Simulation summary

Crystal  Symmetry  System  Theory  Computed electronic band gap [eV]
cubic calcium metasilicate perovskite  Pm-3m, #221  +2% uniaxial strain along [001]  HSE06  5.7
Nb5TiSb2  P-4m2, #115  -  HSEsol  0.0
NiZrP  P6_3/mmc, #194  -  r2SCAN  0.0
anti-Ruddlesden–Popper Bi2Ca4O  -  -  HISS+SOC  1.1